Calculated properties

- alpha-Al₂O₃, C–C complex (C(Al)–C(Al)), charge -4, C1 symmetry, local vibrational mode: the 5th highest of 5, mostly of atoms other than the defect's C and C: r2SCAN meta-GGA (remark: its lab check passed, but had no case like this) ¹²C→¹³C isotope shift of the harmonic frequency with both defect C atoms substituted -2.4 cm^-1